First-principles data

Ta4Nb5Ru in No. 123 was studied in DFT-r2SCAN, where its interband contribution to ε_2 at 3 eV equals 18 and its interband contribution to ε_2 at 5 eV equals 18.

ordered Y3CSe0.5S1.5 in No. 12 was studied in DFT-r2SCAN, where its unscreened intraband plasma energy equals 3.39 eV, its minimum unscreened ħω_p over polarizations equals 2.89 eV, its energy of the lowest-lying plasmon equals 1.54 eV, its transparency bandwidth above the plasmon resonance equals 0.00 eV, its solar absorptance of an opaque sample equals 65 % and its visible transmittance T_vis at a film thickness of 10 nm equals 61 %.

Sc8CP3Te3 in R-3m was studied in DFT-r2SCAN, where its ΔE_f equals -1.3 eV/atom.

TiIr in No. 63 was studied in DFT-r2SCAN, where its interband contribution to ε_2 at 3 eV equals 27 and its interband contribution to ε_2 at 5 eV equals 15.

Within r²SCAN+rVV10, Ba5As4 in No. 64 is found to have a computed E_gap of 0.8 eV.

C13H10Br2FNO in No. 2 was studied in r²SCAN+rVV10, where its occupation n_2p per N atom equals 3.5, its N 2p-band center vs. VBM (occupied states) equals -7.21 eV, its occupation n_4p per Br atom equals 5.3, its Br 4p-band center vs. VBM (occupied states) equals -0.98 eV, its occupation n_2p per F atom equals 5.3 and its F 2p-band center vs. VBM (occupied states) equals -5.91 eV.

Within DFT-HSE06, beta-cobalt sulfate is found to have a computed E_gap of 5.0 eV.

BaCuAg in No. 119 was studied in DFT-r2SCAN, where its barium 5d density of states at the Fermi energy per eV per barium atom equals 0.73, its copper 3d density of states at the Fermi energy per eV per copper atom equals 0.064 and its silver 4d density of states at the Fermi energy per eV per silver atom equals 0.029.

RhGeS in No. 4 was studied in r²SCAN shifted to the HSE06 gap, where its n(589 nm) at 23° from c equals 4.36, its index of refraction along b at a wavelength of 589 nm equals 4.81 and its n(589 nm) at 47° from the a axis equals 5.00.

Na4PbS4 in P-421c was studied in DFT-r2SCAN, where its mean net atomic charge of Na from Bader analysis equals 0.86 e, its mean net atomic charge of Pb from Bader analysis equals 1.19 e and its mean net atomic charge of S from Bader analysis equals -1.15 e.

Within DFT-r2SCAN, Ca5MgCu2 in No. 71 is found to have an unscreened intraband plasma energy of 3.21 eV, a minimum unscreened ħω_p over polarizations of 2.93 eV, an energy of the lowest-lying plasmon of 9.57 eV, a Q_LSP (−ε′/ε″) at 633 nm of 1.6, a solar absorptance of an opaque sample of 26 % and a visible transmittance T_vis at a film thickness of 10 nm of 51 %.

FeScF6 in No. 148 was studied in r²SCAN+U, where its V/N equals 14 Å3/atom.

Within DFT-r2SCAN, Ca3Cu2Zn4 in C2/m is found to have a 400–700 nm absorption cross section per volume of a sphere in water in the small-particle limit of 29 μm²/μm³ and a 700–1350 nm absorption cross section per volume of a sphere in water in the small-particle limit of 4.4 μm²/μm³.

BaTa6O16 in No. 38 was studied in GW (G0W0 from r²SCAN), where its computed E_gap equals 4.0 eV.

BaAg10Ga2 in No. 69 was studied in DFT-r2SCAN, where its occupation n_5p per Ba atom equals 6.0, its Ba 5p-band center vs. E_F (occupied states) equals -13.86 eV, its occupation n_4d per Ag atom equals 9.9, its Ag 4d-band center vs. E_F (occupied states) equals -4.98 eV, its occupation n_4s per Ga atom equals 1.3 and its Ga 4s-band center vs. E_F (occupied states) equals -6.66 eV.

ordered PtGe0.5Si0.5 in No. 26 was studied in DFT-r2SCAN, where its distance between the nearest platinum and silicon atoms equals 2.39 Å and its distance between the nearest platinum and germanium atoms equals 2.49 Å.